a Si dangling bond (backed by two Si and one O) with added F near the interface of HfO2/SiO2 on Si(001), 0.6 Å into the Si from interface 1, the upper (001) face of Si against SiO2 by HSE (remark: one site in one model; the site was built around H, so may be tight; a lower structure may be missing; not checked against measurements) → E_b (positive if bound) vs. F_i at a depth of 6.5 Å in Si, at E_F = E_v(Si) 2.31 eV, binding energy relative to interstitial F at a depth of 6.5 Å in the Si (positive if bound) with the Fermi level at Si midgap 3.28 eV, fluorine binding energy relative to its interstitial position 6.5 Å into the silicon (Fermi energy at the conduction-band minimum of Si, positive if favourable) 3.31 eV